- rhombohedral perovskite AlLaO₃, H–H complex (Hᵢ–Hᵢ), lowest-energy structure taken separately for each charge: DFT (r2SCAN) (remark: rough, as the host's stress is far from linear; not checked against measurements) pressure coefficient of ε(+2/0) − EV -1 meV/GPa, d[EC − ε(+2/0)]/dP -5 meV/GPa
- α-quartz SiO₂, C interstitial, lowest-energy structure taken separately for each charge: hybrid DFT (HSE06) (remark: energies and stresses disagree on it; not checked against measurements) pressure coefficient of ε(-1/-2) − EV -11 meV/GPa, d[EC − ε(-1/-2)]/dP 116 meV/GPa
- wurtzite ZnO (No. 186), vacancy–Li complex (v_Zn–Li_Zn), lowest-energy structure taken separately for each charge: hybrid DFT (HSE06) (remark: the pair may not be bound; an unsure charge correction; its two charges lie on unlike sites or axes; not checked against measurements) pressure coefficient of ε(-2/-3) − EV 8 meV/GPa, d[EC − ε(-2/-3)]/dP 8 meV/GPa
- cubic GaAs, vacancy–B complex (v_As–B_Ga), lowest-energy structure taken separately for each charge: hybrid DFT (HSE06) (remark: an unsure charge correction) pressure coefficient of ε(+3/+1) − EV -99 meV/GPa, d[EC − ε(+3/+1)]/dP 217 meV/GPa